DFT results

[WC] Mg3Au2Zn in Cmmm: calculated E_gap = 0.00 eV
[hybrid DFT (HSE06)] tetragonal Pt2Pd3Cu in P4/mmm, #123 (remark: doubtful: it includes the strain energy of another functional's geometry): formation energy = -0.08 eV per atom
[PET-OMat-S (machine-learned potential)] ScIrCoGe in F-43m: cell volume per atom = 14.6 Å^3/atom
[DFT (LDA)] monoclinic Zr2CrWN4 in C2/m, #12, constrained to the Zr2TiWN4 lattice: net magnetic moment μ = 0.32 μB per atom
[OFR2] rhombohedral Pt2AgSn4 in R-3m, #166: formation energy = -0.37 eV per atom
[rev-vdW-DF2] orthorhombic ScNbF8 in Amm2, #38: median optical transition energy = 9.069 eV
[DFT (r2SCAN)] trigonal RbLiIrCl6 in P-31m, #162: cell volume per atom = 25.6 Å^3/atom
[DFT (LDA)] Pb4Zn4S7Se in P3m1: calculated E_gap = 0.00 eV